Computed values

DD-PBE0 on HSE06 geometries gives Re on Ga's site in wurtzite GaN (P63mc) (charge +2, spin 1, about C3v symmetry, nucleus: Ga with 4 N at 1.93 to 2.03 Å, 3.27 Å from the atom with the most spin, mean of 3 alike) (remark: the isotropic part lacks core polarization) a gallium-69 contact hyperfine constant of 30.0 MHz and a dipolar hyperfine coupling T(⁶⁹Ga) (A∥ = A_iso + 2T) of 3.25 MHz.